At the PBE level, In₃Al₃N₄P₂ (space group P3m1) shows a density of states N(E) averaged over approximately E_F ± 0.4 eV of 0.088 states/eV per atom.
At the PBEsol level, In5Al2N7 (space group C2) (-1.6% biaxial strain in the (001) plane) shows a V/N of 13.6 Å^3/atom.
According to LAK, HfTa₄C₅ (space group Immm) (uniaxial strain ε = +1% along [001]) has a density of states N(E) averaged over approximately E_F ± 0.2 eV of 0.249 states/eV per atom.
According to PBEsol, Sc₅AlN₆ (space group C2/m) has a V/N of 10.7 Å^3/atom.